antifluorite diberyllium boride [Fm-3m], neutral Be vacancy, 48-atom cell by DFT (PBE) => average outward breathing displacement of the defect's nearest neighbours 0.006 Å, largest displacement of a host atom 0.051 Å
WMn [Pm-3m] by SCAN (remark: doubtful: it includes the strain energy of another functional's geometry) => alloy formation energy referenced to the Im-3m phases of tungsten and manganese 29.52 meV/atom
L21 AlRu2Nb(110) slab, 6.6 Å film by DFT (PBE) => average distance from each atom to its closest neighbor 2.610 Å, slab thickness between the outermost nuclei 4.607 Å, minimum interatomic distance 2.571 Å
Zr2As3Se [P4mm], S-on-Se substitution, 1 in 4 by r2SCAN meta-GGA => substitutional energy -0.25 eV